Within PBEsol + Landauer transport, N at the Σ3 (112)[1-10] twin (coherent, symmetric tilt) in bcc Mo (interstitial dopant, areal concentration 2.74×10¹⁸ m⁻²) (remark: the same calculation in r2SCAN missed its lab check on pure metals' clean boundaries) is found to have a solute-induced increase in specific grain boundary resistance of 0.12 fΩ m², a Sharvin-corrected specific resistance of 0.762 fΩ m², an average reflection probability R of 48.6 % and a specific Landauer conductance (per unit area) of 0.6374 ×10¹⁵ S/m².